Computed values

Q: What does GGA-PBEsol give for CrPt9Ag2 [P4/mmm] (spins alternating (100) planes)?
A: The net magnetic moment μ is 0.00 μB/atom.

Q: What does vdW-DF2 give for BaSr3Au4Pb4 [C2/m]?
A: The E_f is -0.67 eV atom⁻¹.

Task: estimate the DFT-LDA result for 2H-CdI2 (remark: without LO-TO splitting).
Answer: highest-frequency Γ mode without LO–TO splitting 137 1/cm

Task: estimate the DFT-LDA result for La2NiVO6 [R-3].
Answer: net magnetic moment μ 0.10 μB/atom

Q: What does B3LYP give for SnPtS4 [P3m1] (-1% isotropic strain within the (0001) plane)?
A: The calculated band-gap energy is 1.92 eV.

Task: estimate the PBEsol+SOC result for VWMoSe6 [P3m1] (at the lattice parameters of NbWMoSe6).
Answer: net magnetic moment μ 0.09 μB/atom

Q: What does GGA-PBEsol give for Ta3Co7FeAl [P3m1]?
A: The E_f is -0.29 eV atom⁻¹.

Q: What does AM05 give for YCoOsGe2 [I-4m2]?
A: The density of states N(E) averaged over approximately E_F ± 0.2 eV is 0.458 states/eV per atom.

Q: What does DFT-LDA give for Mg4ZnHgAs4 [P3m1]?
A: The mean atomic volume is 20.0 A^3/atom.

Q: What does MACE-MPA-0 (machine-learned potential) give for TiSn3O8 [Immm] (+1% isotropic strain within the (001) plane)?
A: The mean atomic volume is 12.3 A^3/atom.

Q: What does r2SCAN meta-GGA give for KTl2TaSe4 [I-42m] (at the lattice parameters of RbTl2TaSe4)?
A: The elastic constant C13 is 6.71 GPa, the elastic constant C33 is 23.16 GPa, the elastic constant C44 is 2.30 GPa, the Voigt-Reuss-Hill Poisson ratio ν_VRH is 0.367, the polycrystalline P-wave velocity is 1.972 km/s and the shear sound speed (polycrystalline) is 0.905 km/s.

Task: estimate the sX-LDA result for ReSeTe [P-1].
Answer: calculated band-gap energy 0.54 eV

Q: What does MACE-MPA-0+D3(BJ) (machine-learned potential) give for SnGe5Se12 [C2] (-1% uniaxial strain along [100])?
A: The ΔE vs. the undeformed cell is 0.308 meV/atom and the uniaxial stress (tension positive) is -0.343 GPa.

Task: estimate the BLYP result for MoO2 [Pa-3].
Answer: density of states N(E) averaged over approximately E_F ± 0.4 eV 0.470 states/eV per atom, spin polarization near the Fermi level 25.57 % and largest local spin magnetic moment μ_spin 1.668 Bohr magnetons

Task: estimate the revTPSS result for BaZn2As2 [P-3m1] (+2% biaxial strain in the (0001) plane).
Answer: lowest photon energy hν with α ≥ 10 μm⁻¹ 1.450 eV, reflectance at 589 nm 41.35 %, RI at 589 nm 3.859, imaginary refractive index (589 nm) 1.646, RI at 193 nm 1.010 and imaginary refractive index (193 nm) 2.251

Q: What does r2SCAN meta-GGA give for TaTiNbMo3 [Cm]?
A: The mass density is 10.23 g/cm3 and the mean nearest-neighbour (NN) spacing is 2.725 Å.